Crystal	Symmetry	Theory	Result
Mg₄P₂Te	I-4m2, no. 119	HSE06 hybrid DFT	V/N 25.1 Å3/atom
BaCu₂HfSe₄	C2/m, no. 12	r2SCAN+rVV10	V/N 23.2 Å3/atom
VOF₃	P4₂nm, no. 102	r2SCAN+D4	computed E_gap 3.74 eV
BeB₃O₅F	Pc, no. 7	r2SCAN meta-GGA	calculated density 2.96 g/cm3; E_coh per atom 6.47 eV per atom
TmZnAsS	R-3m	r2SCAN meta-GGA	calculated density 6.66 g/cm3
Li₁₅Zn₂Si₃	R-3m, no. 166	GGA-PBE	calculated density 1.75 g/cm3; decomposition energy (negative if stable) 19 meV per atom; E_coh per atom 2.20 eV per atom; density of states at the Fermi level 0.23 per eV per atom
V₂Co₃Si	P6₃/mmc, no. 194	r2SCAN meta-GGA	highest magnetic moment on any atom 1.45 Bohr magnetons; net magnetization 0.00 T; absolute DOS spin polarization at EF 0.0 %; magnetic energy difference ΔE = E_other − EFM (lowest-energy other order) -24 meV per magnetic atom
MgAs₂O₆	P-31m, no. 162	HSE06 hybrid DFT	computed Eg (direct) 5.42 eV
Li₃Ag₂FeCl₈	C2/m, no. 12	r2SCAN+U	formation energy from the elements -1.32 eV per atom
InVO₄	Cmcm, no. 63	r2SCAN meta-GGA	computed Eg (direct) 3.60 eV
Co₃NiH₂	P4/mmm, no. 123	r2SCAN+rVV10	V/N 7.8 Å3/atom
Be₂FeO₃	Cm, no. 8	r2SCAN meta-GGA	formation energy from the elements -2.35 eV per atom